Computed values

Ti3O2 (space group R-3c), (11-23) surface by r2SCAN -> surface formation energy 1.70 J/m2
AlGa2N3 (space group Cmc21) by HSE06 -> magnetic moment 0.00 μB/atom
In2C3N6 (space group R-3c), (02-21) surface by r2SCAN -> surface formation energy 0.63 J/m2
SiAsSe (space group Pnna) by a photodiode's simulation (drift-diffusion, with HSE06's gap and AMSET on r2SCAN's bands) -> bandwidth (BW) as a photodiode 0.89 GHz, bandwidth × quantum efficiency 0.89 GHz, photodiode saturation current density 42.9 A/cm², quantum efficiency at a wavelength of 355 nm 100 %
GaCd2AgSe2S2 (space group Cm) by r2SCAN+rVV10 -> κL along a at 300 K (BTE, r2SCAN) 0.78 W m⁻¹ K⁻¹, r2SCAN lattice thermal conductivity κL in the b direction at 300 K from the phonon Boltzmann equation 1.19 W m⁻¹ K⁻¹, κph ∥ c (300 K, BTE, r2SCAN) 0.91 W m⁻¹ K⁻¹, phonon mean free path at which the normalized cumulative κL reaches 0.5 (BTE with r2SCAN, T = 300 K) 9.6 nm, average lattice thermal conductivity κL at 300 K without isotope scattering (Boltzmann transport equation, r2SCAN) 0.97 W m⁻¹ K⁻¹, four-phonon (4ph) share of scattering among the phonons responsible for heat transport at 300 K from the Peierls–Boltzmann equation in r2SCAN 31.8 %
Ba2PdZn (space group Amm2) by r2SCAN+rVV10 -> bulk modulus 22 GPa
Ag3AuTe2 (space group I4132), (110) surface by r2SCAN+rVV10 -> ionization potential 4.69 eV
AgLuTe2 (space group P3m1) by r2SCANh -> formation energy per atom -1.05 eV per atom
PON (space group Cc) by BSE on r2SCAN -> N K-edge linear dichroism 2.77 Mb, E_CBM − E_peak for the first N K-edge XANES peak (BSE) 1.2 eV
SrSbSe2F (space group P4/nmm) by rev-vdW-DF2 -> mass per unit volume 5.30 g/cm³, E_compound − E_competing phases 5 meV per atom, density of states at the Fermi level 0.01 per eV per atom
Cu2CaO3 (space group Cmmm) by r2SCAN+U -> mass per unit volume 5.01 g/cm³, E_compound − E_competing phases 40 meV per atom
Au5Cr (space group Cmmm) by r2SCAN+rVV10 -> formation energy per atom -0.05 eV per atom
ZrHf3O8 (space group I-42m) by r2SCAN -> clamped-ion dielectric permittivity ε(∞) 4.81, min ω_opt(Γ) 55 cm⁻¹, highest Γ-point phonon frequency including LO–TO splitting 730 cm⁻¹, mean infrared-active phonon frequency 74 cm⁻¹
CaZn2N2 (space group P-3m1) by r2SCAN -> mean atomic volume 12.2 Å3/atom
Nb4TaSb4 (space group I4/m) by r2SCAN+rVV10 -> mass per unit volume 9.09 g/cm³, E_compound − E_competing phases -20 meV per atom, cohesive energy 5.55 eV per atom, density of states at the Fermi level 0.42 per eV per atom
V2Ti3Ge3 (space group P63/mcm), (0001) surface by r2SCAN -> work function 3.74 eV
Mo2O3 (space group R-3c) by HSE06 -> magnetic moment 0.00 μB/atom
VCa2N3 (space group C2/c) by r2SCAN -> κL along a at 300 K (BTE, r2SCAN) 3.49 W m⁻¹ K⁻¹, r2SCAN lattice thermal conductivity κL in the b direction at 300 K from the phonon Boltzmann equation 3.24 W m⁻¹ K⁻¹, κph ∥ c (300 K, BTE, r2SCAN) 3.29 W m⁻¹ K⁻¹, phonon mean free path at which the normalized cumulative κL reaches 0.5 (BTE with r2SCAN, T = 300 K) 13.7 nm, average lattice thermal conductivity κL at 300 K without isotope scattering (Boltzmann transport equation, r2SCAN) 3.35 W m⁻¹ K⁻¹, four-phonon (4ph) share of scattering among the phonons responsible for heat transport at 300 K from the Peierls–Boltzmann equation in r2SCAN 7.9 %
ScMnBi2O6 (space group P21/c), (001) surface by r2SCAN (remark: may be polar) -> surface formation energy 0.73 J/m2
SnCu2Th2 (space group P4/mbm), (211) surface by r2SCAN -> work function 3.46 eV
BiPdLa (space group F-43m), temperature: 300 by Boltzmann equation in the hybrid HSE06 -> average κL at 300 K (HSE06, BTE) 3.44 W m⁻¹ K⁻¹, HSE06-BTE phonon thermal conductivity at 300 K, minimised over all directions 3.44 W m⁻¹ K⁻¹, lattice thermal conductivity anisotropy ratio κ_max/κ_min at 300 K (BTE, HSE06) 1.00, mean relative phonon linewidth at 300 K (BTE, HSE06) 1.00 %, relative coherence contribution to the lattice thermal conductivity at 300 K (BTE, HSE06) 1.00 %
AlCu2BSe4 (space group I-4) by r2SCAN+rVV10 -> κL along a at 300 K (BTE, r2SCAN) 5.44 W m⁻¹ K⁻¹, r2SCAN lattice thermal conductivity κL in the b direction at 300 K from the phonon Boltzmann equation 5.44 W m⁻¹ K⁻¹, κph ∥ c (300 K, BTE, r2SCAN) 5.80 W m⁻¹ K⁻¹, phonon mean free path at which the normalized cumulative κL reaches 0.5 (BTE with r2SCAN, T = 300 K) 117.2 nm, average lattice thermal conductivity κL at 300 K without isotope scattering (Boltzmann transport equation, r2SCAN) 5.66 W m⁻¹ K⁻¹, four-phonon (4ph) share of scattering among the phonons responsible for heat transport at 300 K from the Peierls–Boltzmann equation in r2SCAN 8.9 %
RhHfGe (space group Pnma) by the bands' velocities (r2SCAN, with PBEsol's spin-orbit correction) -> Drude plasma frequency calculated with r2SCAN 2.93 eV
VCaO2 (space group R-3m), temperature: 300 by Boltzmann equation in the hybrid HSE06 (remark: without scattering by spins) -> average κL at 300 K (HSE06, BTE) 27.79 W m⁻¹ K⁻¹, HSE06-BTE phonon thermal conductivity at 300 K, minimised over all directions 23.81 W m⁻¹ K⁻¹, lattice thermal conductivity anisotropy ratio κ_max/κ_min at 300 K (BTE, HSE06) 1.25